First-principles data

1. TaV2C3 in P-6m2, hexagonal: SevenNet-l3i5 (machine-learned potential) bulk elastic modulus 296 GPa
2. Rb2SrOsO6 in Fm-3m: MACE-MPA-0 (machine-learned potential) volume 16.8 A^3/atom
3. WPtCu in I4mm, tetragonal: r2SCAN+rVV10 volume 14.0 A^3/atom
4. ZrTaGaC in P-3m1, trigonal: PBEsol electronic density of states near the Fermi level (within about 0.2 eV) 0.287 states/eV per atom, polycrystalline shear modulus in the Voigt-Reuss-Hill approximation 112.1 GPa, Hill-averaged Young's modulus 275.5 GPa, second-order elastic constant C11 319.8 GPa, second-order elastic constant C12 91.06 GPa, second-order elastic constant C13 107.0 GPa